the aqueous reaction H2O2 + SiH(OSiH3)3 → Si(OOH)(OSiH3)3 + H2, undissociated molecules at 1 mol/L in pure water, no explicit solvent; ωB97M-V/SMD//B3LYP-D4 (remark: checked against only a few measurements); Gibbs free energy of reaction at 25 °C: -60.7 kJ/mol; reaction energy (electronic, no ZPE or thermal corrections): -62.1 kJ/mol
reaction Co(Me-amd)2(g) + 6 SiH2Cl2(g) → CoSi2(s) + 2 CH3NC(CH3)NCH2(g) + 4 SiHCl3(g) + 5 H2(g), Me-amd: N,N'-dimethylacetamidinate; optB88-vdW//rev-vdW-DF2 (remark: this method missed its lab check, putting depositions too far uphill); ΔE_elec of reaction: 0.11 eV; Gibbs reaction energy at 200 °C, all gases at 1 bar each: -2.26 eV; Gibbs reaction energy at 300 °C, all gases at 1 bar each: -2.65 eV; Gibbs reaction energy at 400 °C, all gases at 1 bar each: -3.06 eV
a-SiO₂ slab with 4.1 surface OH per nm², reaction O-H* + Ru(dmbd)(CO)3 → O-Ru(CO)3(dmbd·H)* (Ru(dmbd)(CO)3 = tricarbonyl(2,3-dimethylbutadiene)ruthenium) at a full inhibitor layer of butylphosphonic acid (bound by BuPO3H2 + OH* → PC4H10O3* + H2O; 3.4 per nm²), less one molecule per cell,, at a gas pressure of 10 Pa, in a 1.45 nm² simulation cell; transition-state theory on rev-vdW-DF2//r2SCAN+rVV10 (remark: not checked against measurements; an unconfirmed saddle; one patch of a glass that a learned potential made; the product can fall back, so it assumes a further step that takes 1 s; the slab has a lower form; with estimated vibrations); log10(r_net / s⁻¹) per site at 150 °C, competing reactions neglected: -19.9; log10(r_net / s⁻¹) per site at 250 °C, competing reactions neglected: -18.8; log10(r_net / s⁻¹) per site at 350 °C, competing reactions neglected: -18.0
TaN (tantalum nitride) in P6̄m2, No. 187, suspended (112̄0)-oriented film, 0.73 nm in thickness,, number of atomic layers: 5, T: 300 K, transport axis: [11̄00]; PBEsol on rescaled r2SCAN geometries (remark: not checked against measurements; functionals differ widely on its moments); Sharvin conductance per unit width: 2.07 G₀/nm; conductance per unit cross-section in the ballistic limit: 0.219 ×10¹⁵ S/m²; ballistic G/A as a fraction of the bulk value: 4.72; bulk-normalized conductivity (CRTA, same τ as bulk): 1.91; percentage of ballistic conductance from the spin channel that dominates transport: 50 %